First-principles data

compound & symmetry & method & remark & result \\
\hline
AlInCuLiTe3S & No. 1 & r2SCAN & - & m_h* (harmonic average over directions) 0.426 m0; highest zone-center phonon frequency of the computed cell 386.9 cm^-1; excess enthalpy over a mechanical mixture of I-4 LiCuInAlTe4 and I-4 LiCuInAlS4 21.73 meV per atom \\
BiZn3I3 & No. 6 & r2SCAN+D3(BJ)-ATM & - & m_h* (harmonic average over directions) 0.159 m0 \\
Li9BiSb2 & Immm & PBEsol & - & m_h* (harmonic average over directions) 0.252 m0; Hill-averaged shear modulus G_H 26.13 GPa; isotropic Young's modulus in the Voigt–Reuss–Hill (VRH) scheme 61.84 GPa; highest zone-center phonon frequency of the computed cell 400.4 cm^-1; excess enthalpy over a mechanical mixture of Fm-3m Li3Sb and Fm-3m Li3Bi 1.212 meV per atom; Hill-averaged Poisson ratio 0.183 \\
SnPbNa2Cl6 & No. 146 & LDA & - & m_h* (harmonic average over directions) 1.561 m0 \\
Pb2CdI6 & P-31m & r2SCAN+D3(BJ) & - & m_h* (harmonic average over directions) 0.708 m0 \\
HgSnS2 & No. 156 & SCAN+rVV10 & - & m_h* (harmonic average over directions) 0.535 m0 \\
Cs2Zn2AsP & C2/m & LDA & - & m_h* (harmonic average over directions) 0.138 m0; excess enthalpy over a mechanical mixture of P63/mmc CsZnP and P63/mmc CsZnAs 0.471 meV per atom \\
In2HgSe2 & No. 166 & mBEEF & - & m_h* (harmonic average over directions) 0.714 m0 \\
Zn3Mg3Se4Te2 & No. 156 & LDA & - & m_h* (harmonic average over directions) 0.274 m0 \\
TlCdRbCl6 & No. 149 & MS-PBEl & doubtful & m_h* (harmonic average over directions) 4.397 m0 \\
AgNaF2 & No. 166 & PBEsol & doubtful & m_h* (harmonic average over directions) 1.360 m0 \\
AlGa2PAs2 & No. 44 & r2SCAN & - & m_h* (harmonic average over directions) 0.216 m0; Hill-averaged shear modulus G_H 49.11 GPa; isotropic Young's modulus in the Voigt–Reuss–Hill (VRH) scheme 121.9 GPa; Hill-averaged Poisson ratio 0.242; empirical-model Hv 7.415 GPa \\
Al7N3Sb4 & No. 146 & rSCAN & - & m_h* (harmonic average over directions) 0.894 m0 \\
ordered Mg0.5Cd0.5SiSb0.5As1.5 & No. 1 & PBEsol & - & m_h* (harmonic average over directions) 0.171 m0; Hill-averaged shear modulus G_H 26.88 GPa; isotropic Young's modulus in the Voigt–Reuss–Hill (VRH) scheme 70.10 GPa; highest zone-center phonon frequency of the computed cell 374.4 cm^-1; excess enthalpy over a mechanical mixture of I-4 MgCdSi2As4 and I-4 MgCdSi2Sb4 12.09 meV per atom; Hill-averaged Poisson ratio 0.304 \\
ZnSeSC2O6F6 & No. 146 & HSE06+D3(BJ) & - & m_h* (harmonic average over directions) 2.740 m0; Hill-averaged shear modulus G_H 8.54 GPa; isotropic Young's modulus in the Voigt–Reuss–Hill (VRH) scheme 21.13 GPa; highest zone-center phonon frequency of the computed cell 1252 cm^-1; excess enthalpy over a mechanical mixture of R-3 ZnS2C2O6F6 and R-3 ZnSe2C2O6F6 1.058 meV per atom; Hill-averaged Poisson ratio 0.238 \\
ordered BaGa2Te2.5Se1.5 & No. 6 & PBEsol & - & m_h* (harmonic average over directions) 0.618 m0; Hill-averaged shear modulus G_H 14.09 GPa; isotropic Young's modulus in the Voigt–Reuss–Hill (VRH) scheme 35.73 GPa; highest zone-center phonon frequency of the computed cell 255.6 cm^-1; excess enthalpy over a mechanical mixture of Cccm BaGa2Te4 and Cccm BaGa2Se4 11.95 meV per atom; Hill-averaged Poisson ratio 0.268 \\